Computed values

Manganese incorporated on the aluminum sublattice in AlN (charge +2, spin 1, about C3v symmetry, nucleus: N with 1 Mn at 1.80 Å and 3 Al at 1.98 to 2.00 Å, 1.8 Å from the atom with the most spin, mean of 3 alike) was studied in HSE06, where its isotropic part of the nitrogen-14 hyperfine tensor equals -3.30 MHz, its ¹⁴N anisotropic hyperfine constant b (A∥ = a + 2b) equals -2.74 MHz, its ¹⁴N nuclear quadrupole coupling constant equals 1.98 MHz, its nuclear quadrupole coupling asymmetry η equals 0.15, its Voronoi atomic spin population ρ equals -0.066 electrons and its integrated s spin density inside the atomic PAW sphere equals -0.004 electrons.